- hydroxylated α-Al2O3(0001), with 15.3 bridging OH per nm², band of the wag of CH2 bonded to C and Si (mixed with the rock of CH3 bonded to C; twist of CH2 bonded to C and Si; 2 modes per cell) at the reacting site after the step O-H* + Si(nPr)Cl3 → O-Si(nPr)Cl2* + HCl, 1.4 nm² cell: r²SCAN+rVV10 (remark: such values missed their lab check in r2SCAN+rVV10; the product may have lower forms) lowest harmonic frequency in the band 1211 cm-1, highest harmonic normal-mode frequency within the band 1237 cm-1, harmonic wavenumber ν̃ probed by a surface-normal electric field 1211 cm-1, harmonic frequency ω as probed by a surface-parallel IR field 1219 cm-1
- α-cristobalite SiO2(101) surface with 4.9 single silanol groups per nm², band of the symmetric N-C stretch of CH3 bonded to N (2 modes per cell) at the reacting site after the step O-H* + Mo(NMe2)4 → O-Mo(NMe2)3* + HNMe2, cell area 1.6 nm²: r²SCAN+rVV10 (remark: such values missed their lab check in r2SCAN+rVV10; the product may have lower forms) lowest harmonic frequency in the band 921 cm-1, highest harmonic normal-mode frequency within the band 939 cm-1, harmonic wavenumber ν̃ probed by a surface-normal electric field 921 cm-1, harmonic frequency ω as probed by a surface-parallel IR field 930 cm-1
- clean 2×1-reconstructed Si0.25Ge0.75(001) surface, band of the rock of CH3 bonded to Si (mixed with the wag of SiH2 bonded to C and Si; 2 modes per cell) at the reacting site after the step SiH3CH3(g) → SiH2CH3* + H* (at the two atoms of one dimer (bare Si and bare Si)), cell area 2.5 nm²: r²SCAN+rVV10 (remark: the product may have lower forms) lowest harmonic frequency in the band 864 cm-1, highest harmonic normal-mode frequency within the band 885 cm-1, harmonic wavenumber ν̃ probed by a surface-normal electric field 864 cm-1, harmonic frequency ω as probed by a surface-parallel IR field 870 cm-1
- bare Ir(111) surface, band of the antisymmetric C-H stretch of CH3 bonded to Si (4 modes per cell) at the reacting site after the step SiMe3* → SiMe2* + Me* (earlier: SiMe3(NMe2) dissociates at its bond to NMe2), cell area 1.0 nm²: r²SCAN+rVV10 (remark: such values missed their lab check in r2SCAN+rVV10; the product may have lower forms) lowest harmonic frequency in the band 3051 cm-1, highest harmonic normal-mode frequency within the band 3075 cm-1